{"compound": "sodium-doped ZnSe (F-43m) with a dopant concentration of 3.4×10²⁰ atoms/cm³ (1.56% of the zinc replaced)", "system": "periodic array of neutral dopants, at the undoped r2SCAN lattice, no spin-orbit coupling", "method": "TASK on r2SCAN geometries", "remark": "not checked against measurements", "number of free holes contributed by each dopant atom": 1}
{"compound": "HfZrO4", "space_group": "Pc", "system": "N on O's site next to Sr on Hf's site, polar orthorhombic phase, Hf and Zr in alternate (001) planes, charge 0, spin 1/2, on the O site with 2 Hf and 1 Zr at a mean 2.11 Å, about C1 symmetry, nucleus: Zr with 6 O at 1.99 to 2.26 Å and 1 N at 2.19 Å, 2.19 Å from the atom with the most spin", "method": "PBEsol on HSE06 geometries", "CQ(⁹¹Zr) [MHz]": -34.3, "local spin population from Voronoi analysis [electrons]": -0.008}